First-principles data

compound	symmetry	functional	enthalpy of formation [eV/atom]
TiSiO4	I41/amd	r²SCAN	-3.1
YRhGe2	Immm	GGA-PBE	-0.8